First-principles data

crystal	case	functional	remark	result
a-InGaZnO (In:Ga:Zn = 3:2:1)	O atom (bonded to 4 In at 2.13 to 2.35 Å), defect-free, quenched sample 4	HSE06 on r2SCAN geometries	such values missed their lab check; a learned potential made the glass	¹⁷O NMR quadrupolar coupling parameter C_Q -1.78 MHz
amorphous GaZnO_x (Ga/Zn = 1/1)	O atom (bonded to 1 Ga and 2 Zn; 2.72 Å from the defect) at an O vacancy holding one H (charge -1; as H on metal; the missing O was bonded to 2 Ga and 1 Zn; nearest metals Ga at 1.8 Å, Ga at 1.8 Å, Zn at 2.4 Å, Zn at 3.0 Å and Zn at 3.3 Å)	LAK on r2SCAN geometries	such values missed their lab check; a learned potential made the glass; metals trap two of the electrons	¹⁷O NMR quadrupolar coupling parameter C_Q 4.83 MHz
amorphous In-Ga-Zn oxide (In:Ga:Zn = 2:1:3)	O atom (bonded to 2 In and 2 Zn; 3.35 Å from the defect) at an O vacancy holding one H (charge -1; as H on metal; the missing O was bonded to 2 In and 1 Ga; nearest metals Ga at 2.0 Å, In at 2.4 Å, In at 2.4 Å, Zn at 3.1 Å and Ga at 3.1 Å)	r²SCAN	such values missed their lab check; a learned potential made the glass; it may ionize in a larger cell; metals trap two of the electrons, and in HSE06 such forms are almost never as stable as charge +1; includes a lasting rearrangement of the glass	¹⁷O NMR quadrupolar coupling parameter C_Q 3.10 MHz; EFG asymmetry parameter η 0.51
amorphous In-Zn oxide (In:Zn = 1:3)	O atom (bonded to 1 In and 3 Zn; 3.74 Å from the defect) at an O vacancy (charge +2; the missing O was bonded to 2 In and 1 Zn; nearest metals In at 2.4 Å, In at 2.4 Å, Zn at 2.7 Å, Zn at 3.0 Å and Zn at 3.4 Å)	r²SCAN	such values missed their lab check; a learned potential made the glass	¹⁷O NMR quadrupolar coupling parameter C_Q 2.72 MHz; EFG asymmetry parameter η 0.70
amorphous GaZnO_x (Ga/Zn = 5/1)	O atom (bonded to 3 Ga; 2.05 Å from the defect) at an O vacancy holding two H (charge 0; as two H on metals; the missing O was bonded to 3 Ga; nearest metals Ga at 1.7 Å, Ga at 1.9 Å, Ga at 2.1 Å, Zn at 2.9 Å and Ga at 3.0 Å)	HSE06 on r2SCAN geometries	such values missed their lab check; a learned potential made the glass	¹⁷O NMR quadrupolar coupling parameter C_Q 5.67 MHz
amorphous In-Ga-Zn oxide (In:Ga:Zn = 1:2:1)	O atom (bonded to 1 In and 3 Zn; 2.29 Å from the defect) at an O vacancy holding two H (charge +2; as one H on metal and a hydroxyl; the missing O was bonded to 2 Ga and 1 Zn; nearest metals Ga at 1.6 Å, Zn at 2.7 Å, Ga at 2.8 Å, Ga at 2.8 Å and Ga at 3.1 Å)	r²SCAN	such values missed their lab check; a learned potential made the glass	¹⁷O NMR quadrupolar coupling parameter C_Q -2.67 MHz; EFG asymmetry parameter η 0.37
amorphous InGaZnO4 of low density (4.75 g/cm³)	O atom (bonded to 1 In and 2 Ga; 3.70 Å from the defect) at an O vacancy (charge +2; the missing O was bonded to 2 In and 1 Ga; nearest metals Ga at 2.1 Å, In at 2.3 Å, In at 3.2 Å, In at 3.2 Å and Zn at 4.0 Å)	HSE06 on r2SCAN geometries	such values missed their lab check; a learned potential made the glass; includes a lasting rearrangement of the glass	¹⁷O NMR quadrupolar coupling parameter C_Q 3.22 MHz
amorphous GaZnO_x (Ga/Zn = 2/1)	O atom (bonded to 2 Ga and 1 Zn; 3.84 Å from the defect) at an O vacancy holding one H (charge -1; as H on metal; the missing O was bonded to 3 Ga; nearest metals Ga at 1.5 Å, Ga at 1.7 Å, Ga at 2.1 Å, Zn at 3.6 Å and Ga at 3.6 Å)	r²SCAN	such values missed their lab check; a learned potential made the glass; metals trap two of the electrons	¹⁷O NMR quadrupolar coupling parameter C_Q 4.94 MHz; EFG asymmetry parameter η 0.43
am-In2O3	O atom (bonded to 4 In; 3.71 Å from the defect) at an O vacancy with one H 2.1 Å away (charge -1; as H on metal; the missing O was bonded to 3 In; the metals nearest to the vacant site are In at 1.6 Å, In at 1.8 Å, In at 2.1 Å, In at 3.6 Å and In at 3.8 Å)	r²SCAN	such values missed their lab check; a learned potential made the glass; it may ionize in a larger cell; metals trap two of the electrons, and in HSE06 such forms are almost never as stable as charge +1; the sign means little, as η is near 1	¹⁷O NMR quadrupolar coupling parameter C_Q -3.02 MHz; EFG asymmetry parameter η 0.93
a-InGaZnO (In:Ga:Zn = 3:1:1)	O atom (bonded to 4 In; 3.97 Å from the defect) at an O vacancy (charge +2; the missing O was bonded to 4 In; nearest metals In at 2.2 Å, In at 2.4 Å, In at 2.5 Å, In at 2.8 Å and Zn at 3.3 Å)	LAK on r2SCAN geometries	such values missed their lab check; a learned potential made the glass; includes a lasting rearrangement of the glass	¹⁷O NMR quadrupolar coupling parameter C_Q -1.82 MHz
amorphous In-Ga-Zn oxide (In:Ga:Zn = 2:1:1)	O atom (bonded to 2 In, 1 Ga and 1 Zn; 2.60 Å from the defect) at an O vacancy holding one H (charge +1; as H on metal; the missing O was bonded to 1 In and 2 Ga; nearest metals Ga at 1.7 Å, Ga at 2.2 Å, In at 2.3 Å, In at 3.0 Å and Zn at 3.4 Å)	HSE06 on r2SCAN geometries	such values missed their lab check; a learned potential made the glass; the sign means little, as η is near 1	¹⁷O NMR quadrupolar coupling parameter C_Q -3.35 MHz
amorphous GaZnO_x (Ga/Zn = 1/2)	O atom (bonded to 1 Ga and 3 Zn; 3.89 Å from the defect) at an O vacancy (charge +2; the missing O was bonded to 2 Ga and 2 Zn; nearest metals Zn at 2.1 Å, Ga at 2.2 Å, Ga at 2.5 Å, Zn at 2.6 Å and Zn at 3.1 Å)	r²SCAN	such values missed their lab check; a learned potential made the glass; includes a lasting rearrangement of the glass; the sign means little, as η is near 1	¹⁷O NMR quadrupolar coupling parameter C_Q -1.74 MHz; EFG asymmetry parameter η 0.90